First-principles data

Sc2AlIn3Se6 in Cm | LDA (remark: doubtful: it includes the strain energy of another functional's geometry) | excess enthalpy over a mechanical mixture of R3m ScInSe2 and R3m AlInSe2 22.32 meV/atom